When Ba2TiSnO6 (P4/mmm) (+2% biaxial strain in the (110) plane, other dimensions held) is calculated with PBEsol, the electron effective mass is 0.39 m_e.